Simulation summary

cubic AlOs [Pm-3m], randomly distributed Os_Al substitutional defects, defect concentration 12% on the Al sublattice, 6.1 per 100 sites overall, FM starting configuration by LDA on PBEsol geometries (remark: relaxed without spin) -> density of states at the Fermi level 0.70 states/(eV atom)